When a sheet of orthorhombic palladium disulfide (4L) is calculated with rev-vdW-DF2, the mean distance to the nearest neighbour is 2.190 Å, the height between the outermost atoms is 12.52 Å and the mean spacing of the layers is 3.739 Å. When a (11-20)-oriented PbCdSSe surface (space group R3m, #160) (slab thickness = 8.2 Å) is calculated with DFT-PBEsol, the mean distance to the nearest neighbour is 2.601 Å, the distance between the film's outermost nuclei is 6.918 Å and the shortest distance between two atoms is 2.520 Å. We ran DFT (LDA) on a (110)-oriented RuTi surface (space group Pm-3m, #221) (slab thickness = 12.8 Å) and found that its mean distance to the nearest neighbour is 2.567 Å, its distance between the film's outermost nuclei is 10.72 Å and its shortest distance between two atoms is 2.476 Å. When a (100)-oriented BaCu2As2 surface (space group I4/mmm, #139) (slab thickness = 4.2 Å) is calculated with DFT-PBEsol, the mean distance to the nearest neighbour is 2.530 Å, the distance between the film's outermost nuclei is 2.101 Å and the shortest distance between two atoms is 2.383 Å. We ran DFT-PBEsol on a (010)-oriented PtNiGeSi surface (space group P2_1/m, #11) (slab thickness = 3.5 Å) and found that its mean distance to the nearest neighbour is 2.270 Å, its distance between the film's outermost nuclei is 3.152 Å and its shortest distance between two atoms is 2.190 Å. We ran DFT-PBE on a (11-20) film of InAl2N3 (around 10 Å in thickness, indices relative to the ordered structure's axes, outermost In exchanged for Ga) and found that its mean distance to the nearest neighbour is 1.902 Å, its height between the outermost atoms is 8.581 Å and its distance from a replaced site to the nearest atom of the rest of the film is 1.870 Å. We ran DFT-PBE on a (11-20)-oriented CdInAlO4 surface (space group R3m, #160) (slab thickness = 6.7 Å) and found that its mean distance to the nearest neighbour is 1.977 Å, its distance between the film's outermost nuclei is 5.760 Å and its shortest distance between two atoms is 1.789 Å. We ran DFT-PBEsol on a (110)-oriented ZrTiS2 surface (space group P4mm, #99) (slab thickness = 9.8 Å) and found that its mean distance to the nearest neighbour is 2.457 Å, its distance between the film's outermost nuclei is 8.179 Å and its shortest distance between two atoms is 2.358 Å. When a (001)-oriented molybdenum ditelluride surface (space group Pa-3, #205) (slab thickness = 13.5 Å) is calculated with DFT-PBE (remark: doubtful: the cells may differ in a second way, such as a distortion that only some of them made, so their differences needn't come from the stated change), the mean distance to the nearest neighbour is 2.685 Å, the distance between the film's outermost nuclei is 11.22 Å and the shortest distance between two atoms is 2.642 Å. When a (10-10)-oriented tungsten carbide surface (space group P6_3/mmc, #194) (slab thickness = 10.1 Å) is calculated with DFT-PBE, the mean distance to the nearest neighbour is 2.165 Å, the distance between the film's outermost nuclei is 8.812 Å and the shortest distance between two atoms is 2.112 Å. When a (110)-oriented CoCuAl surface (space group I4mm, #107) (slab thickness = 8.0 Å) is calculated with DFT-PBEsol, the mean distance to the nearest neighbour is 2.391 Å, the distance between the film's outermost nuclei is 6.211 Å and the shortest distance between two atoms is 2.324 Å. When a (010)-oriented Ge2BiSbTe5 surface (space group Cm, #8) (slab thickness = 9.2 Å) is calculated with DFT-PBE, the mean distance to the nearest neighbour is 2.824 Å, the distance between the film's outermost nuclei is 6.818 Å and the shortest distance between two atoms is 2.697 Å.